Calculated properties

## monoclinic hafnia [P2_1/c, no. 14], (In_Hf–Cu_i) defect complex, energetically preferred configuration in each charge state
DD-r2SCAN results
remark: not checked against measurements
Ω_rel for q = +2 with EF at the valence-band maximum: 8.4 Å³
relaxation volume (charge state +2, electron reservoir at the CBM): 10.9 Å³
∂E^f/∂ε_biax, (001) plane, tensile ε > 0, q = +2, EF = VBM: -158 meV/%
dE_f/dε (uniaxial stress ∥ [100], tensile ε > 0, q = +2, EF = E_VBM): -60 meV/%

## cubic BAs [F-43m], As on B's site next to Be on B's site, in its lowest form at each charge
r²SCAN results
remark: not checked against measurements
Ω_rel for q = +1 with EF at the valence-band maximum: 22.4 Å³
relaxation volume (charge state +1, electron reservoir at the CBM): 21.2 Å³
biaxial strain coefficient of the defect formation energy ((001) plane, tensile positive), lowest value over all orientations, charge state +1, Fermi energy at the valence-band edge: -307 meV/%
maximum dE_f/dε over defect orientations for biaxial tensile strain in the (001) plane, q = +1, EF at the VBM: -292 meV/%
strain sensitivity of the defect formation energy under [110] uniaxial tensile stress, signed minimum over orientations (q = +1, Fermi level at VBM): -153 meV/%
maximum strain derivative of the defect formation energy over orientations, uniaxial tension along [110], charge state +1, Fermi level at the VBM: -136 meV/%